Computed values

Q: What does MS-B86bl give for a neutral Os vacancy defect (Vac_{Os}) in HfOsP (P31m, No. 157) (27-atom cell, from the pure elements) (remark: doubtful: it includes the strain energy of another functional's geometry)?
A: The formation energy is 0.83 eV.

Q: What does GGA-PBEsol give for Pb7Sn2 (P-31m)?
A: The density of states within about 0.4 eV of the Fermi level is 0.458 states/eV per atom.

Task: estimate the HSE06+D3(BJ) result for Zn substituting for Ta (site 2 of 2) in 4Hb-TaS2 (P63/mmc) (1 in 12).
Answer: substitution energy 3.89 eV

Q: What does r²SCAN give for In4Bi(010) surface (C2/m, No. 12) (9.4 Å film)?
A: The calculated band gap is 0.00 eV.

Task: estimate the OFR2 result for Sc4ZnPt7 (C2, No. 5) (far pair).
Answer: density of states within about 0.4 eV of the Fermi level 0.336 states/eV per atom

Task: estimate the GAM result for BaZn2Al5(100) surface (Immm, No. 71) (6.3 Å film).
Answer: work function 3.63 eV

Q: What does GGA-PBEsol give for a neutral Au-on-Ag antisite (12-fold site) in Au8Ag3In2 (Cmmm) (26-atom cell)?
A: The density of states within about 0.4 eV of the Fermi level is 0.302 states/eV per atom.

Q: What does DFT-LDA give for a neutral Al vacancy defect (Vac_{Al}) (next to 6 Al, 1 Ir and 6 Pd) in IrPd3Al4 (R3, No. 146) (32-atom cell, from the pure elements) (remark: doubtful: it includes the strain energy of another functional's geometry)?
A: The formation energy is 3.07 eV.